With DFT (r2SCAN), we obtain for YSb3S6 [P21/m] a net magnetic moment μ of 0.00 μ_B/atom.
With DFT (r2SCAN), we obtain for rock salt GdAs (remark: the magnetic order is undecided) a net magnetic moment μ of 0.00 μ_B/atom.
Calculations on CoScSi3 [Cmmm] with DFT (r2SCAN) yield a net magnetic moment μ of 0.00 μ_B/atom.
With r2SCAN+rVV10, we obtain for Ba3(BO3)P [P63/mmc] a net magnetic moment μ of 0.00 μ_B/atom.
Calculations on HgTl2SiTe4 [I-42m] with r2SCAN+rVV10 yield a net magnetic moment μ of 0.00 μ_B/atom.
With DFT (r2SCAN), we obtain for Sn3BaS4 [Pm] a net magnetic moment μ of 0.00 μ_B/atom.
With r2SCAN+rVV10, we obtain for hexagonal YO3H3 a net magnetic moment μ of 0.00 μ_B/atom.
With r2SCANh, we obtain for Al2VO5 [C2/c] a net magnetic moment μ of 0.00 μ_B/atom.
With DFT (r2SCAN), we obtain for Mg5TeSe4 [Immm] a net magnetic moment μ of 0.00 μ_B/atom.
With r2SCAN+U, we obtain for Ti2Nd2O7 [P21] (remark: 4f moments left out) a net magnetic moment μ of 0.00 μ_B/atom.
Calculations on MnPSe3 [R-3] with r2SCAN+rVV10 yield a net magnetic moment μ of 0.00 μ_B/atom.
Calculations on Sr2Rh2Al [C2/c] with DFT (r2SCAN) yield a net magnetic moment μ of 0.00 μ_B/atom.
Calculations on κ-NiMo4Zr9 with DFT (r2SCAN) yield a net magnetic moment μ of 0.00 μ_B/atom.
Calculations on GaRa2SbS5 [Pnma] with r2SCAN+rVV10 yield a net magnetic moment μ of 0.00 μ_B/atom.
Calculations on L21 GaHfCo2 with DFT (r2SCAN) yield a net magnetic moment μ of 0.00 μ_B/atom. Experiment gives GaHfCo2 (Fm-3m) a saturation moment per atom of 0.135 μB (at 4.2 or 5 K).
Calculations on Cd2PbCl6 [P-31m] with r2SCAN+rVV10 yield a net magnetic moment μ of 0.00 μ_B/atom.
With hybrid DFT (HSE06), we obtain for Ag2HgSiSeS3 [Cm] a net magnetic moment μ of 0.00 μ_B/atom.
Calculations on CaO2 [I4/mmm] with DFT (r2SCAN) yield a net magnetic moment μ of 0.00 μ_B/atom.
Calculations on BeTa4B3 [Pmm2] with DFT (r2SCAN) yield a net magnetic moment μ of 0.00 μ_B/atom.
With DFT (r2SCAN), we obtain for YFe2Al [P63/mmc] a net magnetic moment μ of 0.00 μ_B/atom.
Calculations on SnTi3O8 [P2] with r2SCAN+U yield a net magnetic moment μ of 0.00 μ_B/atom.
With DFT (r2SCAN), we obtain for Sn5GaMn6Zr [P-6m2] a net magnetic moment μ of 0.00 μ_B/atom.
With DFT (r2SCAN), we obtain for Al6Co [Cmcm] a net magnetic moment μ of 0.00 μ_B/atom.
With DFT (r2SCAN), we obtain for PuSb3 [C2/m] a net magnetic moment μ of 0.00 μ_B/atom.
Calculations on InTeS [P21/c] with r2SCAN+rVV10 yield a net magnetic moment μ of 0.00 μ_B/atom.
With DFT (r2SCAN), we obtain for SnPd5Mn2 [Pbam] a net magnetic moment μ of 0.00 μ_B/atom.
With r2SCAN+rVV10, we obtain for Ruddlesden–Popper Sr3Ti2O7 [I4/mmm] a net magnetic moment μ of 0.00 μ_B/atom.
Calculations on BiPtPr [F-43m] with DFT (r2SCAN) (remark: 4f moments left out) yield a net magnetic moment μ of 0.00 μ_B/atom.
With DFT (r2SCAN), we obtain for BaTi(PO4)2 [P-3m1] a net magnetic moment μ of 0.00 μ_B/atom.
Calculations on YBi(BO3)2 [R-3] with DFT (r2SCAN) yield a net magnetic moment μ of 0.00 μ_B/atom.
With DFT (r2SCAN), we obtain for FeMn3Si4 [R3] a net magnetic moment μ of 0.90 μ_B/atom.
With DFT (r2SCAN), we obtain for ScMnSn2 [Pbam] a net magnetic moment μ of 0.83 μ_B/atom.